Simulation summary

According to r²SCAN, strontium rhodium oxide (Sr2RhO5) [P212121] has a magnetization M of 0.0 μB/atom.
According to r2SCAN+rVV10, iron aluminum antimonide (FeAlSb) [F-43m] has a magnetization M of 0.0 μB/atom.
According to r2SCAN+U, ruthenium vanadium oxide (RuV2O6) [Pbcn] has a magnetization M of 0.0 μB/atom.
According to r²SCAN, GaNbO3 [P21/m] has a magnetization M of 0.0 μB/atom.
At the r2SCAN+rVV10 level, GeS4 [P21/c] shows a magnetization M of 0.0 μB/atom.
According to r²SCAN, LaMnFeCrN4 [P4/nmm] (remark: the magnetic order is undecided) has a magnetization M of 0.0 μB/atom.
At the HSE06+D3 level, platinum titanium fluoride (PtTiF7) [C2/c] shows a magnetization M of 0.0 μB/atom.
According to r²SCAN, indium niobium oxide (InNbO3) [P-1] has a magnetization M of 0.0 μB/atom.
According to r²SCAN, Sr3CaAl2Ru2O12 [P42/nnm] has a magnetization M of 0.0 μB/atom.
According to r²SCAN, yttrium germanide (Y8Ge) [P-62m] has a magnetization M of 0.0 μB/atom.
At the r²SCAN level, Sr2Mn2Co4Ni4Be3Si3As4 [I4/mmm] shows a magnetization M of 0.0 μB/atom.
At the r²SCAN level, CuAl2-type dimolybdenum boride shows a magnetization M of 0.0 μB/atom.
At the r2SCAN+U level, CrTiSiO5 [C2/c] shows a magnetization M of 0.0 μB/atom.
According to r²SCAN, the Co-Ru-Al compound Co3Ru4Al [Im-3m] has a magnetization M of 1.4 μB/atom.
At the r²SCAN level, VWSi2 [Immm] shows a magnetization M of 0.0 μB/atom.
According to r²SCAN, the Mn-Ir-Al compound Mn2Ir2Al [I4/mmm] has a magnetization M of 0.0 μB/atom.